Computed values

r2SCAN ΔSCF on r2SCAN+rVV10 geometries gives a C atom (in C6H19HfN4; bonded to 3 H and N; one of 2 alike) of the adsorbed product of the step N-Hf(NEtMe)3* + N2H4 → N-Hf(NEtMe)2(NHNH2)* + HNEtMe (earlier: Hf(NEtMe)4 binds at N-H and loses NEtMe as HNEtMe) on β-Si3N4(0001) termination carrying 6.0 NH2 + 6.0 NH per nm² (0.67 nm⁻² coverage) (remark: not checked against measurements; the product may have lower forms) a C 1s core-level shift relative to C bonded to 3 H and one N in gas-phase Hf(NEtMe)4 of -1.37 eV, a C 1s binding energy shift excluding final-state screening, with respect to C bonded to 3 H and N in gas-phase TEMAHf of -0.72 eV and a C 1s final-state shift vs. C bonded to 3 H and N in TEMAHf vapor of -0.65 eV.
RPBE ΔSCF on r2SCAN+rVV10 geometries predicts that a C atom (bonded to 2 O and C, and to Ru of the surface) of intact adsorbed CF3COOH on clean Ru(0001) surface (0.99 nm⁻² coverage) (remark: not checked against measurements) has a binding-energy shift ΔE_B of the C 1s level from that of C bound to 2 O and one C in gaseous CF3COOH after addition of the adsorbate-free surface's work function φ of -4.92 eV.
r2SCAN ΔSCF on r2SCAN+rVV10 geometries gives a C atom (in C5H5; bonded to H and 2 C, and to Co of the surface; one of 5 alike) of reacted MgCp2 (split into C5H5Mg (on Co) and C5H5 (on Co)) on bare Co(0001) (coverage 1.19 per nm²) (remark: not checked against measurements; other products may be lower) a core-level C 1s binding-energy shift (relative to C bonded to H, 2 C and Mg in gaseous MgCp2, after adding the adsorbate-free surface's work function) of -1.00 eV, an initial-state part of the C 1s shift (relative to C bonded to H, 2 C and Mg in gaseous MgCp2, after adding the adsorbate-free surface's work function) of 1.91 eV and a final-state (screening) part of the C 1s shift (relative to C bonded to H, 2 C and Mg in gaseous MgCp2, after adding the adsorbate-free surface's work function) of -2.91 eV.
r2SCAN ΔSCF on r2SCAN+rVV10 geometries predicts that a C atom (in a molecule with no bond to the surface; bonded to 3 H and C; C-C 1.53 Å; one of 2 alike) of intact adsorbed Zr(NEtMe)4 on amorphous SiO2 surface at a coverage of 4.1 OH per nm² (0.69 nm⁻² coverage) (remark: not checked against measurements; one small patch, and a learned potential made the glass; the surface is metastable, as it has a lower form; at best metastable, as a reacted form is lower) has a core-level C 1s binding-energy shift (relative to C bonded to 3 H and C in gaseous Zr(NEtMe)4) of 0.53 eV, an initial-state part of the C 1s shift (relative to C bonded to 3 H and C in gaseous Zr(NEtMe)4) of 0.98 eV and a final-state (screening) part of the C 1s shift (relative to C bonded to 3 H and C in gaseous Zr(NEtMe)4) of -0.45 eV.
HSE06 ΔSCF on r2SCAN+rVV10 geometries gives a C atom (bonded to 3 H and Si; one of 3 alike) of intact adsorbed SiMe3(NMe2) on amorphous Al2O3 surface at a coverage of 7.2 OH per nm² (0.90 nm⁻² coverage) (remark: not checked against measurements; one small patch, and a learned potential made the glass; the surface is metastable, as it has a lower form) an E_B(C 1s) − E_B(C 1s of C bonded to 3 H and one Si in SiMe3(NMe2) gas) of 0.03 eV.
HSE06 ΔSCF on r2SCAN+rVV10 geometries gives a C atom (bonded to 2 H and 2 C) of intact adsorbed EtCOOH on bare Si(100), with buckled dimers (p(2×2)) (coverage 0.85 per nm²) (remark: not checked against measurements) a core-level C 1s binding-energy shift (relative to C bonded to 2 H and 2 C in gaseous EtCOOH) of -2.01 eV.
PBEsol ΔSCF on HSE06 geometries gives a C atom (bonded to 1 F at 1.33 Å and 3 Si at 1.99 to 2.03 Å; bonded to the added F; 0.4 Å into the amorphous SiO2 from the interface at the Si face (0001) of 4H-SiC) at a C dangling bond (backed by three Si, a C adatom over a second-layer C) with added F (charge 0; 1.1 Å into the amorphous SiO2 from the interface at the Si face (0001) of 4H-SiC) in a stack of SiO2/4H-SiC structure with polar interfaces (remark: atoms' shifts narrowly missed their lab check; one small model of the interface; includes this model's interface dipole) a C 1s binding energy shift with respect to the average in the interior of defect-free 4H-SiC of 2.35 eV, an initial-state C 1s CLS vs. the mean line of the defect-free 4H-SiC interior of 2.58 eV and a C 1s binding energy shift due to final-state effects, relative to the average inside the 4H-SiC with the defect absent of -0.23 eV.
r2SCAN ΔSCF on r2SCAN+rVV10 geometries predicts that a C atom (in C3H9Si; bonded to 3 H and Si; one of 3 alike) of the adsorbed product of the step O-H* + SiMe3(NMe2) → O-SiMe3* + HNMe2 on hydroxylated (-111) face of monoclinic-phase ZrO2 bearing 4.5 bridging OH groups per square nanometer (0.75 nm⁻² coverage) (remark: not checked against measurements; the product may have lower forms) has an E_B(C 1s) − E_B(C 1s of C bonded to 3 H and one Si in SiMe3(NMe2) gas) of -0.79 eV, an initial-state component of the C 1s chemical shift with respect to C with one Si and 3 H neighbours in N,N-dimethyltrimethylsilylamine vapour of 0.27 eV and a C 1s binding energy shift due to final-state screening (reference: carbon attached to 3 H and one Si in an isolated SiMe3(NMe2) molecule) of -1.06 eV.
RPBE ΔSCF on r2SCAN+rVV10 geometries gives a C atom (bonded to 3 H and Al, and to Ti of the surface; one of 3 alike) of intact adsorbed AlMe3 on bare C54-TiSi2(001) (coverage 0.64 per nm²) (remark: not checked against measurements; the thin slab distorts; the surface is metastable, as it has a lower form; a bond of the surface opens) a ΔE_B(C 1s) relative to C bound to 3 H and Al in gaseous Me3Al, after adding the work function Φ of the adsorbate-free surface of -1.68 eV.
HSE06 ΔSCF on r2SCAN+rVV10 geometries predicts that a C atom (bonded to O and 2 C, and to Ge of the surface) of intact adsorbed hexafluoroacetylacetone (enol) on bare Si0.5Ge0.5(100), with buckled dimers (p(2×2)) (coverage 0.82 per nm²) (remark: not checked against measurements; one random arrangement of the alloy) has a C 1s ΔBE (ref. C in gas-phase hfacH, bonded to O and 2 C, bonds to non-H atoms 1.31, 1.36 and 1.52 Å) of -3.14 eV.
HSE06 ΔSCF on r2SCAN+rVV10 geometries predicts that a C atom (in C4H12N2Ti; bonded to 3 H and N; one of 4 alike) of the adsorbed product of the step O-H* + O-Ti(NMe2)3* → (O)2Ti(NMe2)2* + HNMe2 (earlier: Ti(NMe2)4 binds at O-H and loses NMe2 as HNMe2) on hydroxylated anatase TiO2(001) at a terminal OH coverage of 4.7 nm⁻² (0.78 nm⁻² coverage) (remark: not checked against measurements; the real surface's full reconstruction is left out; the product may have lower forms) has a shift in carbon 1s binding energy from that of carbon bonded to 3 H and N in gaseous tetrakis(dimethylamino)titanium of 0.12 eV.
RPBE ΔSCF on r2SCAN+rVV10 geometries predicts that a C atom (bonded to 3 H and Al; one of 2 alike) of intact adsorbed AlMe3 on clean Cu(111) surface (1.14 nm⁻² coverage) (remark: not checked against measurements) has a ΔE_B(C 1s) relative to C bound to 3 H and Al in gaseous Me3Al, after adding the work function Φ of the adsorbate-free surface of -1.88 eV.
r2SCAN ΔSCF on r2SCAN+rVV10 geometries gives a C atom (bonded to 3 H and N; one of 2 alike) of intact adsorbed SiH3(NMe2) on bare RuAl(110) surface (1.00 nm⁻² coverage) (remark: not checked against measurements; at best metastable, as a reacted form is lower) a core-level C 1s binding-energy shift (relative to C bonded to 3 H and N in gaseous SiH3(NMe2), after adding the adsorbate-free surface's work function) of -1.00 eV, an initial-state part of the C 1s shift (relative to C bonded to 3 H and N in gaseous SiH3(NMe2), after adding the adsorbate-free surface's work function) of 1.23 eV and a final-state (screening) part of the C 1s shift (relative to C bonded to 3 H and N in gaseous SiH3(NMe2), after adding the adsorbate-free surface's work function) of -2.23 eV.
HSE06 ΔSCF on r2SCAN+rVV10 geometries predicts that a C atom (bonded to 3 H and Al) of intact adsorbed AlMe2Cl on bare, unpassivated (-111) surface of the monoclinic polymorph of HfO2 (0.76 nm⁻² coverage) (remark: not checked against measurements) has a C 1s BE shift from the vapor-phase Me2AlCl value for C with bonds to 3 H and Al of -1.44 eV.
PBEsol ΔSCF on r2SCAN+rVV10 geometries gives a C atom (in C4H10AlO; bonded to 3 H and Al) of reacted AlMe2(OiPr) (split into C4H10AlO (on Ni and Si) and CH3 (on Si)) on clean (010) face of orthorhombic NiSi (Pnma, shortest axis b) (0.44 nm⁻² coverage) (remark: not checked against measurements; the thin slab distorts; the surface is metastable, as it has a lower form; other products may be lower) a C 1s XPS chemical shift from C bound to 3 H and one Al in gas-phase (CH3)2AlOCH(CH3)2, with the work function of the surface before adsorption added of -1.56 eV.
PBEsol ΔSCF on r2SCAN+rVV10 geometries gives a C atom (bonded to H, N and C) of intact adsorbed pyridine on clean Mo(110) surface (0.89 nm⁻² coverage) (remark: not checked against measurements) a core-level C 1s binding-energy shift (relative to C bonded to H, N and C in gaseous pyridine, after adding the adsorbate-free surface's work function) of -1.43 eV.
HSE06 ΔSCF on r2SCAN+rVV10 geometries gives a C atom (in C5H7O2; bonded to H and 2 C) of reacted acetylacetone (enol) (split into C5H7O2 (on Al and N) and H (on N)) on bare AlN(10-10) surface (1.08 nm⁻² coverage) (remark: not checked against measurements; other products may be lower) a C 1s core-electron binding energy shift (ΔCEBE) from the C whose bonded neighbours are H and 2 C in gas-phase H(acac) of -2.01 eV.
RPBE ΔSCF on r2SCAN+rVV10 geometries predicts that a C atom (in C5H2F5O2; bonded to 2 C and O; one of 2 alike) of reacted hexafluoroacetylacetone (enol) (split into C5H2F5O2 (on Ti) and F (on Ti)) on bare TiN(100) surface (0.86 nm⁻² coverage) (remark: not checked against measurements; other products may be lower) has a core-level C 1s binding-energy shift (relative to C bonded to O and 2 C in gaseous Hhfac, 1.31, 1.36 and 1.52 Å from its heavy neighbours, after adding the adsorbate-free surface's work function) of -4.51 eV.
RPBE ΔSCF on r2SCAN+rVV10 geometries gives a C atom (bonded to H, 2 C and Co; one of 5 alike) of intact adsorbed CoCp2 on bare Ir(111) (coverage 0.98 per nm²) (remark: not checked against measurements; partly dissociated, with a bond stretched by over 18%) a C 1s binding energy shift relative to C bonded to 4 H in gas-phase CH4, with the work function of the adsorbate-free surface added of -1.44 eV.
PBEsol ΔSCF on r2SCAN geometries predicts that substitutional S in carbon (C) [Fd-3m, No. 227] (charge +2, atom: C with 3 C at 1.54 Å and 1 S at 1.70 Å, 1.7 Å from the defect) (remark: such values missed their lab check) has a C 1s XPS chemical shift relative to the defect-free host of 2.82 eV.
HSE06 ΔSCF on r2SCAN geometries gives C incorporated on the O sublattice in β-gallium sesquioxide [C2/m, No. 12] (charge 0, on the O site with 3 Ga at 1.84 to 1.94 Å, atom: C with 1 O at 1.62 Å and 3 Ga at 1.94 to 1.97 Å, part of the defect) (remark: such values missed their lab check) a C 1s XPS chemical shift vs. interstitial C (q = +4) of -8.72 eV.
r2SCAN ΔSCF gives Hf on Si's site in 4H-SiC [P63mc] (4H polytype, charge 0, on the Si site with 4 C at 1.88 to 1.89 Å, atom: C with 3 Si at 1.85 Å and 1 Hf at 2.09 Å, 2.1 Å from the defect) (remark: such values missed their lab check) a C 1s BE shift referenced to the same crystallographic site in the pristine host of -0.62 eV, a C 1s BE shift referenced to the mean over C sites in the pristine host of -0.64 eV, an initial-state contribution to the C 1s core-level shift relative to the same site in the perfect crystal of -0.55 eV and a final-state contribution to the C 1s core-level shift relative to the same site in the perfect crystal of -0.07 eV.
RPBE ΔSCF on r2SCAN+rVV10 geometries predicts that a C atom (in C2H5; bonded to 3 H and C; one of 2 alike) of reacted AlEt3 (split into C2H5Al (on Co and Si) and 2 × C2H5 (on Si)) on adsorbate-free CoSi2(111) cut to expose an intact Si-Co-Si sandwich layer (0.91 nm⁻² coverage) (remark: not checked against measurements; other products may be lower) has a core-level C 1s binding-energy shift (relative to C bonded to 3 H and C in gaseous AlEt3, after adding the adsorbate-free surface's work function) of -1.03 eV.
HSE06 ΔSCF on r2SCAN+rVV10 geometries gives a C atom (in C2H5; bonded to 2 H and C, and to Ga of the surface) of reacted AlEt3 (split into C4H10Al (on O) and C2H5 (on Ga)) on amorphous InGaZnO4 surface at a coverage of 6.9 OH per nm² (0.86 nm⁻² coverage) (remark: not checked against measurements; one small patch, and a learned potential made the glass; the surface is metastable, as it has a lower form; other products may be lower) a C 1s BE shift from C bound to 2 H, C and Al in gas-phase TEAl of -0.47 eV.